Calculated properties

Cl/Cu(100) at a coverage of 1.0 atoms/nm², recoil ejection of CuCl from the surface, kick along the outward normal to the group CuCl as a whole with ligands that it shared with its neighbours, which has 8 Cu-Cu and 3 Cl-Cu bonds to the surface and whose Cu lies 1.67 Å below the highest atom, 1.01 nm² cell at 0 K by r²SCAN molecular dynamics (remark: not checked against measurements) → outward translational energy of desorbed CuCl (estimated, 5.193 eV recoil) 0.25 eV, outward translational energy of desorbed CuCl (estimated, 7.453 eV recoil) 2.65 eV